Simulation summary

(101) face of alpha-cristobalite SiO2 carrying 4.9 hydroxyls per square nanometre as single silanols, Sb atom (in C6H18Cl2GeSbSi2; bonded to Ge and 2 Si) of the adsorbed product of the step O-GeCl3* + Sb(SiMe3)3 → O-GeCl2(Sb(SiMe3)2)* + SiMe3Cl (earlier: GeCl4 binds at O-H and loses Cl as HCl), coverage 0.61 per nm² by HSE06 ΔSCF on r2SCAN+rVV10 geometries (remark: its lab check passed, but had no case like this; its calibration, in a metal, may not carry over; the product may have lower forms; less sure, as electrons probably drifted into a level that the hole pulls down) => core-level Sb 3d5/2 binding energy (from the vacuum level of the adsorbate-free surface, calibrated to one measured line) 533.94 eV
the reaction CoCl2* → CoCl* + Cl* on Co/Si-terminated CoSi(100) precovered with 13.7 Si per nm², 1.17 nm² cell by harmonic transition-state theory on RPBE//rev-vdW-DF2 (remark: the surface itself rearranges; the layer rearranges into a higher form than its reference, and a lower one may exist; the saddle has no imaginary mode on a rigid slab) => log10 of the backward rate constant in s⁻¹ (300 °C, per site at unit coverages) 2.6
the reaction SiI3OC(CH3)(CHC(CH3)(O))* → SiI2OC(CH3)(CHC(CH3)(O))* + I* on Ni/Si-terminated NiSi(010) (axes b < a < c) by harmonic transition-state theory on optB88-vdW//rev-vdW-DF2 (remark: the same calculation in rev-vdW-DF2 missed its lab check on barriers; a lower, chelated state may have been missed; the barrier may be too low, as DFT didn't follow the whole path; it probably has a faster way to split) => log10 of the forward rate constant in s⁻¹ (200 °C) 9.8, log10 of the forward rate constant in s⁻¹ (300 °C) 10.4, log10 of the forward rate constant in s⁻¹ (400 °C) 10.8
monoclinic ZrO2 (P21/c), Ca on Zr's site next to Cl on O's site, charge -1, on the O site with 3 Zr at 2.05 to 2.16 Å, atom: Zr with 6 O at 2.07 to 2.21 Å and 1 Cl at 2.46 Å, 2.5 Å from the defect by r²SCAN => Bader charge of Zr (ground state) 2.58 e, change in the Bader charge of Zr (from the perfect crystal) -0.08 e
anatase TiO2 with 2 Y for Ti and 1 W for Ti in 16 formula units, lowest arrangement found, stress-free, space group P1, the ideal anatase cell's axes a ≤ b by LDA (remark: not checked against measurements; the cell is polar, so this may be a frozen ferroelectric's response; includes local shifts around the defects) => ionic polarization from formal charges 6.0 μC/cm²
amorphous InGaZnO4 of low density (4.75 g/cm³), O atom (bonded to 1 In and 2 Ga; 3.21 Å from the defect) at an O vacancy holding two H (charge 0; as two H on metals; the missing O was bonded to 1 In and 3 Zn; nearest metals Zn at 1.8 Å, In at 1.9 Å, Zn at 2.0 Å, Zn at 3.2 Å and Zn at 3.2 Å) by r²SCAN (remark: not checked against measurements; a learned potential made the glass; includes a lasting rearrangement of the glass; with the core hole its sign may differ) => initial-state O 1s binding-energy shift (relative to its element's mean in the defect-free film) 0.44 eV, initial-state O 1s binding-energy shift (relative to the same atom without the defect) 0.10 eV
HfSiO4 (I41/amd), Ti atom occupying a Hf lattice site, charge +1, spin 1/2, about C1 symmetry, nucleus: O with 1 Si at 1.67 Å and 1 Hf at 2.13 Å, with the most spin by HSE => isotropic ¹⁷O hyperfine coupling a -51.3 MHz, axial ¹⁷O hyperfine coupling b (A∥ = a + 2b) -105 MHz, quadrupole coupling eQVzz/h of ¹⁷O -11.4 MHz, field-gradient asymmetry η 0.70, net spin on the atom (in its Voronoi cell) 0.667 electrons, net s spin on the atom (in its PAW sphere) 0.011 electrons
bare TiN(100) surface, one impact of a neutral 50 eV Ar atom, incident at 55° from the normal, on a line that passes 1.00 Å from N at the top and 0.68 Å from Ti 0.2 Å below the top, slab at 0 K, depths below the host's highest atom, negative above it by r2SCAN molecular dynamics (remark: one trajectory, not a mean) => kinetic energy of the projectile (at 26 fs) 46.45 eV, kinetic energy of the projectile (at 30.5 fs) 39.73 eV, kinetic energy of the projectile (at 44.7 fs) 23.01 eV, kinetic energy of the projectile (at 59.2 fs) 24.37 eV, kinetic energy of the projectile (at 76.9 fs) 25.24 eV, kinetic energy of the projectile (at 94.6 fs) 25.23 eV
macedonite (TiPbO3), Ir atom occupying a Pb lattice site by DD-RSH-CAM => zero phonon line (electron capture at charge 0) 2.06 eV, relaxation energy (electron capture at charge 0) 0.97 eV, mean phonon energy (electron capture at charge 0) 67 meV, lower bound on the Huang Rhys factor (electron capture at charge 0) 14.6, classical barrier to nonradiative capture (electron capture at charge 0) 0.30 eV, emission peak if radiative (electron capture at charge 0) 1.09 eV
BH3 adsorbed on the Ir(111) surface with 1.9 preadsorbed acetylacetonate ligands per nm², 1.61 nm² cell, acac: acetylacetonate by rev-vdW-DF2 => shortest bond from adsorbate B to surface Ir 2.13 Å, shortest bond from adsorbate H to surface Ir 1.83 Å, B-H bond length within the adsorbate 1.33 Å
the reaction CHCH2NH2* → CCH2NH2* + H* on Co/Si-terminated CoSi2(110) by harmonic transition-state theory on r2SCAN+rVV10//rev-vdW-DF2 (remark: the same calculation in rev-vdW-DF2 missed its lab check on barriers; a much lower path may exist) => log10 of the forward rate constant in s⁻¹ (200 °C) -1.1, log10 of the forward rate constant in s⁻¹ (300 °C) 1.5, log10 of the forward rate constant in s⁻¹ (400 °C) 3.4, log10 of the backward rate constant in s⁻¹ (300 °C, per site at unit coverages) 5.7
B-Nb2O5 (C2/c), Ir on Nb's site by HSE => distance from the Ir atom to its nearest neighbour, O (charge +1) 1.79 Å, displacement of the Ir atom from the lattice site (charge +1) 0.17 Å, distance from the Ir atom to its nearest neighbour, O (charge 0) 1.78 Å, displacement of the Ir atom from the lattice site (charge 0) 0.19 Å, distance from the Ir atom to its nearest neighbour, O (charge -1) 1.90 Å, displacement of the Ir atom from the lattice site (charge -1) 0.22 Å
Mo (Im-3m), Al-Ti complex formed by replacing two Mo atoms with one Al and one Ti, 108-site supercell by PBEsol on rescaled r2SCAN geometries (remark: the same calculation in r2SCAN missed its lab check on indium's pairs in Cu and Ag) => binding energy (of the most stable configuration found, positive if they attract) -0.008 eV
SiH2OH* dissociating to SiH2* + OH* on Mo/Si-terminated tetragonal MoSi2 (110) by optB88-vdW//rev-vdW-DF2 (remark: not checked against measurements) => reaction energy (each species adsorbed separately) -0.03 eV
rutile SnO2 (P42/mnm), Cd atom occupying a Sn lattice site, charge -1, spin 1/2, about C2h symmetry, nucleus: Sn with 6 O at 2.06 to 2.07 Å, 4.21 Å from the atom with the most spin, mean of 4 alike by HSE => net spin on the atom (in its Voronoi cell) 0.000 electrons
amorphous In-Ga-O with In:Ga = 1:5, Ga atom (bonded to 4 O at 1.82 to 1.89 Å), defect-free, quenched sample 3 by HSE06 on r2SCAN geometries (remark: such values missed their lab check; a learned potential made the glass) => quadrupole coupling C_Q of ⁷¹Ga -19.1 MHz